Compound; Symmetry; System; Theory; Remark; Result
cubic Al3Sc; Pm-3m; tungsten substitutional on scandium (W_Sc); PBEsol; not checked against measurements; "formation energy relative to the most stable W site in the extreme Al-rich limit, where a native defect has zero formation energy 0.00 eV; formation energy relative to the most stable W site in the extreme Sc-rich limit, where a native defect has zero formation energy 1.80 eV; relative formation energy of W (most stable site = 0) at chemical potentials midway between the two limits 0.12 eV"
cubic NiSi2; Fm-3m; tungsten substitutional on nickel (W_Ni); r2SCAN; "not checked against measurements; the real crystal may never be dilute in its defects; may not be converged with the cell's size"; "formation energy relative to the most stable W site in the extreme Ni-rich limit, where a native defect has zero formation energy 0.00 eV; formation energy relative to the most stable W site in the extreme Si-rich limit, where a native defect has zero formation energy 0.00 eV; relative formation energy of W (most stable site = 0) at chemical potentials midway between the two limits 0.00 eV"
tetragonal MoSi2; I4/mmm; tungsten substitutional on molybdenum (W_Mo); RPBE; not checked against measurements; "formation energy relative to the most stable W site in the extreme Mo-rich limit, where a native defect has zero formation energy 0.37 eV; formation energy relative to the most stable W site in the extreme Si-rich limit, where a native defect has zero formation energy 0.00 eV; relative formation energy of W (most stable site = 0) at chemical potentials midway between the two limits 0.00 eV"